First-principles data

1. trigonal IrSCl (space group P3m1): r2SCAN+rVV10 modulus of the chlorine nuclear quadrupole coupling e²Qq/h 8.33 MHz, highest Cl NQR frequency 4.16 MHz
2. hexagonal HgKAs (space group P6_3/mmc): r2SCAN+rVV10 λ at the reflectance dip 720 nm, reflectance at the dip minimum 28 %